DFT results

formula & space group & functional & remark & result \\
\hline
Zn₂AlBiO₆ & R3 & GGA-PBEsol & without LO-TO splitting & top optical phonon 601 cm⁻¹ \\
La₃TaO₇ & C222₁ & HSE & - & volume 15.2 Å³ per atom \\